Simulation summary

Compound; Symmetry; Case; Functional; Remark; log₁₀(N_vac/N_host) for a trapped Cl fraction of 0.5 at T = 100 °C; log₁₀(N_vac/N_host) for a trapped Cl fraction of 0.5 at T = 400 °C; log₁₀(N_vac/N_host) for a trapped Cl fraction of 0.5 at T = 800 °C
PtAl2; Fm-3m; Cl bound to the Pt vacancy; r2SCAN; "not checked against measurements; a lower, broken-up form of the interstitial isn't counted"; -55.8; -30.6; -19.0
ScAl; Pm-3m; Cl bound to the Sc vacancy; r2SCAN+rVV10 on rescaled r2SCAN geometries; not checked against measurements; -16.5; -9.8; -6.7
TaN; P-62m; Cl bound to the Ta vacancy, the lowest of the inequivalent Ta sites; r2SCAN; "not checked against measurements; the small cell strains the interstitial, raising its energy; includes the vacancy's move to another kind of site"; -49.7; -27.6; -17.4
Ta2N; P-31m; Cl bound to the N vacancy, the lowest of the inequivalent N sites; r2SCAN+rVV10 on rescaled r2SCAN geometries; "not checked against measurements; the lowest interstitial has a host atom off its site, which may take a high barrier to reach"; -33.9; -18.9; -11.9
Cu; Fm-3m; Cl trapped at a vacancy; RPBE on rescaled r2SCAN geometries; "not checked against measurements; the small cell strains the interstitial, raising its energy"; -43.5; -24.7; -16.0
RhAl; Pm-3m; Cl bound to the Al vacancy; RPBE on rescaled r2SCAN geometries; "not checked against measurements; the small cell strains the interstitial, raising its energy"; -55.0; -30.6; -19.3
TiSi2; Fddd; Cl bound to the Si vacancy; r2SCAN+rVV10 on rescaled r2SCAN geometries; not checked against measurements; -67.4; -37.4; -23.5
RuSi; Pm-3m; Cl bound to the Si vacancy; r2SCAN; "not checked against measurements; the small cell strains the interstitial, raising its energy"; -66.7; -37.1; -23.4
Ir; Fm-3m; Cl–vacancy complex; r2SCAN+rVV10 on rescaled r2SCAN geometries; "not checked against measurements; the small cell strains the interstitial, raising its energy"; -79.5; -44.8; -28.7
NiSi; Pnma; Cl bound to the Si vacancy; RPBE on rescaled r2SCAN geometries; "not checked against measurements; the small cell strains the interstitial, raising its energy"; -46.5; -25.8; -16.2
AuAl2; Fm-3m; Cl trapped at a vacancy of Al; RPBE on rescaled r2SCAN geometries; not checked against measurements; -26.9; -14.6; -8.9
Al3Sc; Pm-3m; Cl bound to the Al vacancy; PBEsol on rescaled r2SCAN geometries; not checked against measurements; -48.3; -27.1; -17.3
CuAl2; I4/mcm; Cl trapped at a vacancy of Al; r2SCAN+rVV10 on rescaled r2SCAN geometries; not checked against measurements; -22.5; -12.9; -8.5
NiAl; Pm-3m; Cl bound to the Ni vacancy; r2SCAN+rVV10 on rescaled r2SCAN geometries; "not checked against measurements; the small cell strains the interstitial, raising its energy"; -43.8; -24.6; -15.7